First-principles data

When NaV3S6 (space group P-1) is calculated with r²SCAN, the density is 3.00 g/cm³, the energy above competing phases is 16 meV/atom, the cohesive energy is 4.44 eV/atom and the states at Fermi level is 0.39 per eV per atom.
We ran r2SCAN+rVV10 on In5SnBi3 (space group P-43m) and found that its density is 6.86 g/cm³, its energy above competing phases is 61 meV/atom, its cohesive energy is 2.65 eV/atom and its states at Fermi level is 0.14 per eV per atom.
When MnAl2O5 (space group C2/c) is calculated with HSE, the volume is 8.9 Å³/atom.
When InVTe3 (space group R-3m) is calculated with r2SCAN+rVV10, the largest atomic moment is 2.52 μB, the magnetisation is 0.00 T and the lead of parallel spins over the best other order is -34 meV per magnetic atom.
We ran HSE on B2As (space group Fddd) and found that its calculated least direct gap is 2.39 eV.
We ran r²SCAN on SrAgAl (space group P63/mmc) and found that its net moment is 0.00 μB/atom.
When BaLu2Se4 (space group Pnma) is calculated with r²SCAN, the net moment is 0.00 μB/atom.
We ran r2SCAN+rVV10 on chalcopyrite LiInS2 and found that its bulk modulus is 43 GPa.
We ran r²SCAN on the BeB10C4(001) surface (space group C2) and found that its surface energy is 2.54 J/m2.
When the (310) surface of Mn3AlB (space group Pm-3m) is calculated with r²SCAN, the surface energy is 1.91 J/m2.
We ran r²SCAN on La3NiAlS7 (space group P63) and found that its shear modulus is 28 GPa and its Young's modulus is 73 GPa.
We ran HSE on ordered Ga0.5Al0.5I2 (space group I41/a) and found that its calculated least direct gap is 3.62 eV, its density is 3.15 g/cm³ and its energy above competing phases is 50 meV/atom.
When ZnHfN (space group P3m1) is calculated with r²SCAN, the energy of formation is -1.21 eV/atom.
When NaTiHg (space group Pmmn) is calculated with r²SCAN, the energy of formation is -0.13 eV/atom.
When the Hg2CdSeS2(100) surface (space group Cmc21) is calculated with r2SCAN+rVV10, the ionization energy is 5.42 eV.
We ran PET-MAD, harmonic, on a structure that the potential relaxed and DFT didn't on TiAlAs2 (space group Pmn21) and found that its lowest optical phonon at Γ (negative if imaginary) by a learned potential is 12 cm⁻¹, its highest phonon at Γ without the LO shift by a learned potential is 398 cm⁻¹, its lowest phonon among the waves that double the cell (negative if imaginary) by a learned potential is 5 cm⁻¹, its most imaginary phonon (negative, or 0 if there is none) by a learned potential is 0 cm⁻¹, its top of the phonon spectrum by a learned potential is 412 cm⁻¹ and its mean phonon frequency by a learned potential is 214 cm⁻¹.
When the Hf4VC3As2(10-11) surface (space group P-3m1) is calculated with GGA-PBEsol, the surface energy is 2.11 J/m2.
We ran HSE on Ba4Fe5Ga3O16 (space group P1) and found that its energy of formation is -2.22 eV/atom.
When YCrNbO7 (space group P-1) is calculated with r2SCAN+rVV10, the density is 4.07 g/cm³, the energy above competing phases is 34 meV/atom and the cohesive energy is 6.26 eV/atom.
We ran r²SCAN on Y3AlN4 (space group Pca21) and found that its energy of formation is -1.82 eV/atom.
We ran r2SCAN+rVV10 on BiS2 (space group P21/c) and found that its energy of formation is -0.32 eV/atom.
We ran r²SCAN on Sr2VO4F (space group Pna21) and found that its volume is 15.6 Å³/atom.
We ran PBEsol+DMFT at 600 K with a fixed double counting on Ti2MoFe6 (space group P63/mmc) (double counting: fixed, bands: pbesol, kelvin: 600) and found that its magnetic ions' share of the states at the poorer edge of the gap by DMFT, taken as 0 if there is no gap or a wide band sets it is 0.00 %.
When CaZnMnN2 (space group P3m1) is calculated with r²SCAN, the net moment is 0.00 μB/atom.
We ran HSE on La3YO6 (space group R-3) and found that its calculated least direct gap is 5.38 eV and its calculated band gap with spin-orbit coupling is 5.37 eV.
We ran r²SCAN on GeIrO3 (space group Pm) and found that its volume is 10.3 Å³/atom.
When CdFe4V2O12 (space group P63/mmc) is calculated with r2SCAN+U, the largest atomic moment is 3.79 μB, the magnetisation is 0.00 T and the lead of parallel spins over the best other order is -228 meV per magnetic atom.
We ran r2SCAN+U on the (111) surface of CuMn3F8 (space group C2/m) and found that its surface energy is 0.41 J/m2.
When Cs3Cu2Br9 (space group R-3c) is calculated with HSE, the calculated least direct gap is 1.19 eV.
When La3O4 (space group Pnma) is calculated with r²SCAN, the volume is 16.5 Å³/atom.
We ran r²SCAN on FeCoSi (space group C2/m) and found that its bulk modulus is 222 GPa.
We ran r²SCAN on La2YRhO6 (space group Pmn21) and found that its density is 6.80 g/cm³, its energy above competing phases is 34 meV/atom and its cohesive energy is 6.50 eV/atom.